Within LDA, ordered HfSi<sub>0.5</sub>Ge<sub>0.5</sub>O<sub>4</sub> [I-4m2, no. 119] is found to have an energy of mixing from HfSiO4 and HfGeO4 in the I41/amd structure of 9.116 meV/atom.